Computed values

Task: estimate the HSE12 result for ZrCu2Sn in Fm-3m.
Answer: lowest optical phonon frequency at Γ (imaginary shown as negative) 131.7 cm^-1

Task: estimate the r²SCAN result for MoNi2 in Immm (on the lattice of MoPt2).
Answer: lowest optical phonon frequency at Γ (imaginary shown as negative) 91.90 cm^-1